First-principles data

SevenNet-l3i5 (machine-learned potential) gives Ru2SrBaO6 (space group P63/mmc) a shear modulus (Hill average) of 46.57 GPa, a Young's modulus (Hill average) of 123.7 GPa, an elastic constant C11 of 183.2 GPa, an elastic constant C12 of 88.15 GPa, an elastic constant C13 of 82.24 GPa and an elastic constant C33 of 212.0 GPa.
DFT-LDA predicts that a neutral germanium vacancy (next to 2 Ge, 2 Mo, 3 Si and 3 W) in MoW2Ge3Si3 (space group Cm) (simulation box of 27 atoms) has a density of states within about 0.4 eV of the Fermi level of 0.353 states/eV per atom.
r2SCAN+D3(BJ)-ATM gives C substituting for P in Ag3PSe4 (space group Pmn21) (1 in 4) a theoretical widest gap near the Fermi level of 0.827 eV and a theoretical gap between filled and empty levels of 0.000 eV.
GGA-PBEsol gives Cu2GeSe3 (space group Cm) a density of states within about 0.4 eV of the Fermi level of 0.199 states/eV per atom.